Formula	Symmetry	Method	Result
Cd2BeO3	P63mc	r²SCAN	calculated E_g (direct) 1.38 eV
HHfO(103) slab	P-4m2, #115	r²SCAN	γ_surf 1.5 J/m²
Bi2CrS4	P21/m, #11	r²SCAN+rVV10	formation energy -0.6 eV per atom
TiTa7Fe4Ir6Sn8	Pmm2	r²SCAN	shear modulus μ 80 GPa; Young modulus 210 GPa